{"formula": "hafnon (HfSiO4)", "case": "vacancy–Ti complex (VO–TiHf), charge -1, spin 1/2, about Cs symmetry, nucleus: Hf with 7 O at 2.09 to 2.27 Å, 3.63 Å from the atom with the most spin", "xc": "DD-PBE0 on HSE06 geometries", "remark": "hardly checked against measurements for such a metal; the isotropic part lacks core polarization", "A_iso(¹⁷⁷Hf) [MHz]": -1.59, "¹⁷⁷Hf dipolar HFC A_dip (A∥ = A_iso + 2A_dip) [MHz]": -0.08}